Crystal  Symmetry  System  Theory  Remark  Result
the reaction CHCHCHCC* + O* → CCHCHCC* + OH* on Ru(10-11)  -  -  harmonic transition-state theory on optB88-vdW//rev-vdW-DF2  the same calculation in rev-vdW-DF2 missed its lab check on barriers  log10 of the forward reaction rate per site in s⁻¹ at unit coverages and 200 °C 1.3; log10 of the forward reaction rate per site in s⁻¹ at unit coverages and 300 °C 3.4; log10 of the forward reaction rate per site in s⁻¹ at unit coverages and 400 °C 4.8; log₁₀(k_−1/s⁻¹), reverse step, per site with θ = 1 for each reacting adsorbate, T = 300 °C 5.2
amorphous In-Ga oxide (In:Ga = 3:1)  -  O atom (bonded to 3 In; 3.62 Å from the defect) at interstitial H (charge +1; as a hydroxyl; nearest metals In at 2.8 Å, Ga at 2.9 Å, In at 2.9 Å, In at 3.1 Å and In at 3.1 Å)  HSE06 on r²SCAN geometries  such values missed their lab check; a learned potential made the glass; includes a lasting rearrangement of the glass  ¹⁷O quadrupole coupling constant (C_Q) 5.24 MHz
monoclinic hafnium oxide  P21/c  interstitial Mo, charge +3, spin 1/2, about C1 symmetry, nucleus: O with 1 Mo at 2.09 Å, 3 Hf at 2.10 to 2.28 Å and 1 O at 2.40 Å, 2.09 Å from the atom with the most spin  DD-PBE0 on HSE06 geometries  -  ¹⁷O isotropic hyperfine coupling constant -4.84 MHz; ¹⁷O anisotropic HFCC A_aniso (A∥ = A_iso + 2A_aniso) -4.88 MHz; e²qQ/h for ¹⁷O -3.42 MHz; atomic spin population (Voronoi partitioning) 0.030 electrons
polar orthorhombic (Pca21) ZrO2 with Nb on 3.12% of the cation sites and N on 1.56% of the anion sites  -  stress-free, one quasi-random Zr31NbO63N cell, uniform polarization reversal with oxygen crossing the cation planes, through Pbcm  LDA  the same calculation in r2SCAN+rVV10 missed its lab check; real films switch at far lower fields  intrinsic coercive field from the maximum slope of the switching path, forward 15.1 MV/cm; homogeneous-switching coercive field from the path's steepest slope, backward 15.2 MV/cm
amorphous InGaZnO4  -  O atom (bonded to 2 Ga and 1 Zn; 3.75 Å from the defect) at interstitial H (charge +1; as a hydroxyl; nearest metals Ga at 2.4 Å, Zn at 2.6 Å, Ga at 2.6 Å, Ga at 3.1 Å and Zn at 3.1 Å)  r²SCAN  not checked against measurements; a learned potential made the glass; without the cell's charged background, about 0.2 eV higher per unit of positive charge; with the core hole its sign may differ  initial-state O 1s core-level shift (CLS) from the mean O binding energy in the defect-free film -0.08 eV; initial-state ΔBE(O 1s) vs. the same atom without the defect 0.14 eV
tetragonal dimolybdenum nitride (Mo2N)  I41/amd  random distribution of Al on the Mo sublattice, concentration 18% on the molybdenum sublattice, 12.0 per 100 sites overall  PBEsol  the perfect host distorts too; even the perfect host changes shape in PBEsol, so it may not keep this structure  ρ_calc 8.60 g cm⁻³; volumetric strain with respect to the ideal crystal with an equal number of sites (error bar of at least 0.5 percentage points) -1.9 %
adatom of aluminum on the Al-terminated (001) facet of Ru2Al3 in the Os2Al3 structure  -  unreconstructed surface, lowest-energy termination  RPBE + transition-state theory with r²SCAN vibrations  the same calculation in r2SCAN missed its lab check on pure metals' adatoms; uses lower magnetic states in which it wasn't relaxed  decimal logarithm of the defect diffusivity in cm²/s at 300 °C -4.8; log10 of the surface mass-transport diffusivity δD (cm³/s) at 100 °C, stoichiometric crystal -35.7; log10 of the surface mass-transport diffusivity δD (cm³/s) at 300 °C, stoichiometric crystal -26.5; log10 of the surface mass-transport diffusivity δD (cm³/s) at 400 °C, stoichiometric crystal -23.9
gaseous GeFCl3⁺  -  doublet, cation of: trichlorofluorogermane  ωB97X-D3(BJ)  -  Hirshfeld charge q(Ge) 0.63 e; Hirshfeld charge q(F) -0.14 e; minimum Hirshfeld charge on a single Cl atom 0.08 e; maximum Cl partial atomic charge (Hirshfeld) 0.22 e; unpaired spin population on germanium from Hirshfeld analysis 0.01; unpaired spin population on fluorine from Hirshfeld analysis 0.00
regular Si-O bond near the interface of Al2O3 on Si(001)  -  0.0 Å into the Si from interface 1, the upper (001) face of Si against Al2O3, total charge 0, reaction: Si-O + H2 → Si-H + H-O  HISS + transition-state theory with a kT/h prefactor  one path at one site in one model; not checked against measurements  log10 of the ZPE-corrected forward rate constant in s⁻¹ at 125 °C -19.7; log10 of the ZPE-corrected forward rate constant in s⁻¹ at 400 °C -6.1; log10(k_rev/s⁻¹) with zero-point energy correction at 125 °C 5.1; log10(k_rev/s⁻¹) with zero-point energy correction at 400 °C 8.5
6-atom rhodium cluster supported on hydroxylated α-Al2O3(0001) bearing 15.3 bridging OH per square nanometre  -  not reacted with the substrate  HSE06+D3(BJ)//r²SCAN+rVV10  the same calculation in r2SCAN+rVV10 missed its lab check; the program warned about an electronic state; the flat form isn't level  energy of the heaped or upright form less the flat-lying form -2.40 eV
amorphous HfAl2O5  -  reaction Al-O + H2O → Al-OH + H-O of one molecule with one Al-O bond, at one 1.75 Å bond picked as typical, with the attacked Al bonded to 4 O, and the leaving O to 1 Al and 2 Hf at angles of 96° and 126° to the bond  r²SCAN+rVV10  this method missed its lab check on reaction energies; a learned potential made the glass; other bonds change too; the search is unsure in glasses with a metal; the attacked bond doesn't fully break; includes a lasting rearrangement of the glass  net reaction energy E_rxn (reference: molecule in vacuum and empty glass matrix, negative values favorable) 0.32 eV
reaction [Fe(H2O)6]³⁺ + C2H7NO ⇌ [Fe(C2H7NO)(H2O)5]³⁺ + H2O in aqueous solution  -  ligand, in any protonation state: ethanolamine  ωB97M-V/SMD//B3LYP-D4 with no outer waters  this method missed its lab check; the method's mean absolute error on like measurements is 8.1 log units  decadic logarithm of the complexation constant at 25 °C 12.8; Δ_rG⦵(25 °C) -72.8 kJ mol⁻¹
CoCp(CO)2 adsorbed on TiN(111), with a full layer of O in the places of the next N, and H on one O in three  -  molecular adsorbate, areal density 1.08 nm⁻²  rev-vdW-DF2  not checked against measurements; an idealized termination  E_ad (negative values indicate attraction to the surface) -0.84 eV
tetragonal dizirconium silicide (Zr2Si)  I4/mcm  hop of a host Zr atom into an adjacent Zr vacancy, hop length 2.96 Å, hop vector (-0.32, -0.32, 0) in units of the lattice vectors a, b, c  r²SCAN  not checked against measurements; not relaxed in its magnetic state  energy barrier E_b 0.80 eV
breaking of the Si-N bond of the SiN_x model cluster SiH(OH)2-NHSiH3 by the HF/H3O⁺ pair in water  -  extra explicit H2O: 3, etchant: 1 mol/L, preassociated, mechanism: associative  r²SCAN-D4/SMD//B3LYP-D4  this method missed its lab check; the change with temperature is unreliable; ωB97M-V's Si-N barriers are far below those from measured etch rates  base-10 logarithm of the per-bond Eyring rate in s⁻¹ at 80 °C and a pre-associated etchant concentration of 1 mol L⁻¹ 7.3
amorphous phase of In-Ga-Zn-O with 1:1:4 cation stoichiometry  -  Ga atom (with a share of the trapped electrons; neighbours O at 1.98, 2.04, 2.06 and 2.09 Å; nearest metal Zn at 2.57 Å; 1.59 Å from the defect) at an O vacancy (charge 0; the missing O was bonded to 1 In, 1 Ga and 2 Zn; nearest metals Ga at 1.6 Å, Zn at 1.7 Å, In at 2.4 Å, Zn at 2.6 Å and Zn at 3.3 Å)  LAK on r²SCAN geometries  such values missed their lab check; a learned potential made the glass  ⁷¹Ga quadrupole coupling constant (C_Q) 23.7 MHz; quadrupolar asymmetry 0.42